Computed values

| crystal | system | theory | remark | lg of the substrate-to-substrate uptake rate ratio, Co(0001) divided by SiO2, T = 150 °C | lg of the substrate-to-substrate uptake rate ratio, Co(0001) divided by SiO2, T = 250 °C |
|---|---|---|---|---|---|
| bare Co(0001) versus amorphous SiO2 with 4.1 OH per nm² | initial uptake of HfCl4 after the inhibitor aniline (100 Pa; a full layer wherever it stays), precursor at 10 Pa | transition-state theory on r2SCAN+rVV10 (no better than guessing on published processes) | this method missed its lab check on sticking probabilities; first steps on ideal surfaces, not a film's selectivity; one patch of a glass that a learned potential made; the slab has a lower form; this approach missed its lab check on selectivity; uptake on Co(0001) may be too high | 0.0 | 0.0 |